According to optB88-vdW//rev-vdW-DF2, ZnBr_ads + H_ads → Zn_ads + HBr_ads on the (110) surface of molybdenum (remark: this method puts whole depositions too far uphill) has a Δ_rE for separately adsorbed species of 1.98 eV.
At the r2SCAN+rVV10 level, Y substituting for Hf at the 180° domain wall on (100) in ferroelectric orthorhombic (Pca2_1) HfO₂ (tetragonal mode preserved across the wall, polar layers in registry, charge state -1, defect at (0, 0, 0) in the nonpolar parent cell, one defect per 51 Å² of wall) (remark: not checked against measurements; the fixed cell favours places midway through a step; uncorrected for its images' field, which can attract the wall) shows a defect–domain-wall binding energy (positive = attractive) of 0.078 eV.
According to HSE06 on r2SCAN+rVV10 geometries, halite-type GaN with ytterbium replacing 16.7% of the host cations (σ = 0, single SQS configuration, Ga₄₀Yb₈N₄₈) (remark: not checked against measurements; 4f levels left out) has a valence band offset relative to the wurtzite phase (anion-aligned) of 0.49 eV and a conduction band minimum relative to that of the wurtzite phase, anion-aligned of -0.23 eV.
According to ωB97M(2)//PBE0-D3(BJ), the gas-phase reaction MoCl4 + SiH4 → MoHCl3 + SiH3Cl (remark: not checked against measurements; oxidative addition wasn't searched) has a single-step enthalpy barrier at 298 K from separated reactants of 96.4 kJ mol⁻¹.
According to HSE06 on r2SCAN geometries, an In atom (neighbours O at 2.06, 2.07, 2.12 and 2.22 Å; nearest metal Ga at 2.98 Å; 1.81 Å from the defect) with the most spin in its sphere at an O vacancy (charge +1; the missing O was bonded to 4 In; nearest metals In at 1.8 Å, In at 2.1 Å, In at 2.2 Å, In at 2.6 Å and In at 3.6 Å) in amorphous mixed oxide of indium, gallium and zinc in the atomic proportions 4:1:1 (remark: not checked against measurements; a learned potential made the glass; this method's Ga and In couplings were 30 to 70% too small in two measured radicals; the isotropic part lacks core polarization; this form is never the stable one in HSE06) has an A_iso(¹¹⁵In) of 2033 MHz, a smallest-magnitude principal value of the ¹¹⁵In hyperfine tensor of 1965 MHz, a principal hyperfine parameter A_ii of ¹¹⁵In (second largest in magnitude) of 1967 MHz and a ¹¹⁵In hyperfine coupling tensor principal component (largest in magnitude) of 2166 MHz.
At the transition-state theory on RPBE//r2SCAN+rVV10 level, the etch step (*Si)SiCl3 + HCl(g) → *SiH + SiCl4(g) (HCl breaking the last Si-Si back bond; once the site has reacted with 2 HCl) on Si₀.₅Ge₀.₅(100)-(2×1) slab with every dimer atom bonded to a single Cl (in-plane supercell area: 1.22 nm2) (remark: r2SCAN+rVV10 missed its lab check on barriers; a higher saddle may lie on the way; a lower path may exist; includes the strain of a crowded layer; one random arrangement of the alloy) shows a log10 r (r in s⁻¹ per free site) from the gas phase at 1 Torr, 25 °C of -35.3, a log10 r (r in s⁻¹ per free site) from the gas phase at 1 Torr, 250 °C of -18.9 and a log10 r (r in s⁻¹ per free site) from the gas phase at 1 Torr, 600 °C of -10.0.
According to RPBE//r2SCAN+rVV10, the etch step *RuCl3 + *Cl → RuCl4(g) (the Ru is an adatom, and takes Cl from the terrace) on Ru(0001) with a terrace Cl density of 4.0 per nm² (in-plane supercell area: 1.01 nm2) (remark: not checked against measurements; a structure isn't fully relaxed; its electronic state is in doubt; the open-shell product is less sure) has an E_rxn to the isolated products of 3.26 eV.
According to DFT-r2SCAN, O_i near the a-SiO₂/a-InGaZnO₄ interface (d = 1.1 Å from interface 2 into a-InGaZnO₄, bonding: 3 In (q = +2), 1 Ga + 2 Zn (q = -2), E_F = VBM of a-InGaZnO₄, reference: molecular O₂) (remark: one site in one model; not checked against measurements) has an E_f (q = -1) of 1.73 eV.
According to DFT-r2SCAN, the 36 Ga atoms in amorphous mixed oxide of indium, gallium and zinc in the atomic proportions 1:2:1 (undefected host, quenched structure no. 3) (remark: not checked against measurements; a learned potential made the glass) has an rms deviation of per-atom initial-state Ga 1s shifts from their mean of 0.25 eV, a minimum initial-state Ga 1s binding energy shift relative to the mean of -0.49 eV and a maximum initial-state Ga 1s CLS (site BE minus the atoms' mean BE) of 0.42 eV.
According to CCSD(T)//ωB97X-D3(BJ), the gas-phase dissociative ionization e⁻ + BH2(SiH3) → BH2 + SiH3⁺ + 2 e⁻ (remark: not checked against measurements) has a thermochemical onset at 0 K of 11.74 eV.
According to rev-vdW-DF2//r2SCAN+rVV10, the removal of one surface atom as AlH3(g) on initially bare Al(111), after adsorbing 4.8 H per nm² (0.83 nm² cell) (remark: not checked against measurements; a rebuilt layer, which a real surface needn't reach; an upper bound) has a ΔE_rem (minimum over sites found, any ligands supplied by the surface) of 1.25 eV.
According to PBEsol on HSE06 geometries, the model's 16 O atoms bonded to two Al and one In in the amorphous Al2O3 in a stack of Al₂O₃/InP(001) stack (In-terminated substrate) (remark: atoms' shifts narrowly missed their lab check; one small model of the interface) has a mean initial-state O 1s core-level shift (CLS), referenced to the average BE inside the a-Al₂O₃ of 0.27 eV, a minimum initial-state O 1s core-level shift relative to the mean line inside the amorphous Al₂O₃ of -0.12 eV and an upper end of the range of initial-state O 1s binding-energy shifts from the average line inside the a-Al₂O₃ of 1.08 eV.
At the PBEsol at r2SCAN's lattice level, a H interstitial complexed with Y replacing Zr in monoclinic zirconium oxide (q = 0, point group C1) shows a hydrogen–oxygen bond distance in the defect center of 0.995 Å and a d(H···O) from the defect H to the closest acceptor it faces of 1.873 Å.
At the rev-vdW-DF2 level, the band of the Hf-O stretch of O bonded to C and Hf (2 modes per cell) at the reacting site after the step O-H* + Hf(OMe)4 → O-Hf(OMe)3* + MeOH on α-cristobalite SiO2(101) with 4.9 single silanols per nm² (1.6 nm² cell) (remark: such values missed their lab check in r2SCAN+rVV10; the product may have lower forms; less sure, as it couples to atoms that were held) shows an intensity-weighted harmonic frequency ΣI_iω_i/ΣI_i of 471 cm^-1.
At the HSE06-D3//r2SCAN+rVV10 level, SiH₄ adsorbed on the hydroxylated α-Al₂O₃ (0001) surface (15.3 bridging OH nm⁻²) (0.73 intact molecules per nm²) (remark: not checked against measurements) shows a binding energy to the surface (negative if bound) of -0.37 eV.
At the B2GP-PLYP-D3(BJ)//ωB97X-D3(BJ) level, the Ir(O₂CH)₂ + O₂CH dissociation channel of the isolated Ir(O₂CH)₃ molecule (remark: not checked against measurements) shows a D_0 of 3.50 eV.
At the DFT-r2SCAN level, fcc Al(111) under a thin melt-quenched SiO2 layer deposited with about 4 extra O atoms per nm² (areal atomic density of layer 42 nm⁻², 2 samples averaged, 111 Å² periodic surface cell) (remark: a learned potential made the layer) shows a mean length of the Al–O bonds joining the added atoms to the substrate of 1.83 Å and a mean length of the Al–Si bonds joining the added atoms to the substrate of 2.54 Å.
According to ωB97M-V//ωB97X-D3(BJ), the product complex of the gas-phase protolysis Rh(C2H4)2Cp + N2H4 → Rh(NH2NH)(C2H4)2 + CpH (spin multiplicity 1) (remark: not checked against measurements) has a ΔH(298 K) relative to separated reactants of 76.6 kJ mol⁻¹.
According to B2GP-PLYP-D3(BJ)//ωB97X-D3(BJ), gaseous MoCl2(NMe2) (name: dichloro(dimethylamido)molybdenum) (remark: not checked against measurements; spin-contaminated) has an IE_v of 8.09 eV, an AIE of 7.67 eV and a first VDE of the corresponding monoanion of 2.32 eV.
According to r2SCAN on r2SCAN+rVV10 geometries, a Br atom (bonded to Al and 2 Ni of the surface) of adsorbed atomic Br on clean (110)-oriented NiAl surface (θ = 1.08 nm⁻²) has a ground-state Bader charge of Br of -0.61 e, a Bader charge of Br with the core hole (hole charge included) of -0.09 e and an adsorbate Bader electron gain in the core-hole state (overstates charge transfer) of 0.49.
At the DD-PBE0 level, hydrogen interstitial (H_i) in amorphous In-Zn oxide with In:Zn = 1:3 (simulation cell of 153 atoms, sample ID 3) (remark: a learned potential made the glass; not checked against measurements) shows a (+1/-1) transition level below the conduction band minimum (most stable site for each charge state, hydride only for charge -1) of -0.99 eV and an E_CBM − ε(+1/-1), each charge state in its own ground-state site of -0.88 eV.
According to r2SCAN+rVV10, Pb replacing Mo in 2H-molybdenum(IV) sulfide (remark: this charge state isn't settled) has a shortest Pb–S separation, defect charge 0 of 2.59 Å and a distance of the Pb atom from the lattice site, charge 0 of 0.05 Å.
At the PBEsol on r2SCAN geometries level, vacancy-mediated Na diffusion in NiSi (nickel monosilicide) (No. 62) (Si-site species + V_Si pair, cell setting b < a < c, chemical-potential range cut off by elemental precipitation or spontaneous vacancies, stability against other compounds not imposed) (remark: the same calculation in r2SCAN missed its lab check; diffusion in real samples may be far faster) shows an activation energy of diffusion with equilibrium vacancies, Ni-rich of 2.39 eV and an activation energy of diffusion with equilibrium vacancies, Si-rich of 3.57 eV.
At the optB88-vdW//r2SCAN+rVV10 level, the reaction O-H* + AlMe2(OiPr) → O-AlMe2* + iPrOH (AlMe2(OiPr) = isopropoxodimethylaluminium) on TiN(111) with θ(O) = 1 at the next N sites and θ(H) = 1/3 on top of the O (0.93 nm² periodic slab model) (remark: not checked against measurements) shows a ΔE_rxn (separated reactants → adsorbed products) of -2.56 eV, a reaction energy including product desorption, relative to the separated reactants of -0.46 eV, an overall reaction energy, separated reactants to separated products (annealed surface) of -0.81 eV and a desorption energy of the gaseous by-product of 2.10 eV.
At the DFT-HSE06 level, NaBi (P4/mmm) (r2SCAN structure) (remark: without dispersion, so weakly bound layers or chains may lie too far apart; the lattice has imaginary phonons at 295 K in one or more functionals) shows an average Fermi velocity of 15.4 ×10⁵ m/s.
At the transition-state theory on optB88-vdW//r2SCAN+rVV10 level, the reaction O-[C5H13O2Si]* + HfCl4 → O-HfCl3* + [C5H13O2Si]Cl at a full inhibitor layer of trimethoxy(propyl)silane (bound by Si(nPr)(OMe)3 + H* → SiC5H13O2* + CH4O; 1.6 per nm²) on amorphous Ta₂O₅ with 4.7 OH per 100 Å² of surface (1.27 nm² supercell, gas pressure 10 Pa) (remark: not checked against measurements; one patch of a glass that a learned potential made; the slab has a lower form; with estimated vibrations) shows a log k (base 10, k in s⁻¹) for the surface reaction from the adsorbed state at 250 °C of -6.2.
At the PBE0-D3(BJ)//ωB97X-D3(BJ) level, the gas-phase dissociative electron attachment e⁻ + GaH2(SMe) → GaH(SMe)⁻ + H (remark: not checked against measurements) shows a thermochemical onset at 0 K of 1.57 eV.
At the r2SCAN+rVV10 level, a shorted capacitor of tetragonal (P4mm) PbTiO3 (001) between Pt(001) electrodes (17 cation planes thick, ending in TiO2, fcc Pt strained to fit the film, abrupt single-domain model, with Hf in place of all the outermost cations at its top interface, polarized toward the top interface) (remark: the same calculation in HSE06 missed its lab check) shows an electron barrier Φ_e at the interface with negative bound polarization charge of 1.11 eV, an n-type SBH (polarization into the interface) of 1.72 eV, a Schottky barrier for holes Φ_Bp (P away from the contact) of 0.97 eV and a Schottky barrier for holes Φ_Bp (P toward the contact) of 0.36 eV.
According to HSE06-D3(BJ)//r2SCAN+rVV10, the ligand transfer F* + TiCl4 → Cl* + TiFCl3, which hands Cl to a top La atom (originally bonded to 9 F) on (0001) LaF₃ (in-plane supercell area: 1.33 nm2) (remark: not checked against measurements) has an E_ads before reaction (negative = bound) of -1.43 eV.
At the DFT-HSE06 level, a Si atom (bonded to 3 O at 1.56 to 1.63 Å and 1 N at 1.78 Å; 4.2 Å from the defect's centre; 1.0 Å into the amorphous SiO2 from the interface at the N face (000-1) of GaN) at interstitial H (charge -1; 3.7 Å into the amorphous SiO2 from the interface at the N face (000-1) of GaN) in a stack of SiO₂ on polar GaN surfaces (remark: one small model of the interface) shows an IAO atomic charge of silicon in the electronic ground state of 1.72 e.
According to rev-vdW-DF2 on r2SCAN+rVV10 geometries, the reaction Si-H + HCl → Si-Cl + H2 of one molecule with one Si-H bond in amorphous Si₃₆N₂₂C₂₈H₅₄ (SiCN:H, [H] = 39 at.%) (scission of one typical 1.49 Å bond, first shell of attacked Si: 1 H + 2 N + 1 C, of departing H: 1 Si) (remark: not checked against measurements; the glass is a bond-switching model) has a ΔE(free molecule + empty glass → pre-reaction complex) of -0.26 eV.
According to binary-encounter-Bethe (BEB) theory on Hartree-Fock orbitals with an ωB97M-V threshold, gaseous SF5Cl (name: chloropentafluorosulfur) has a peak electron-impact TICS of 9.51 Å².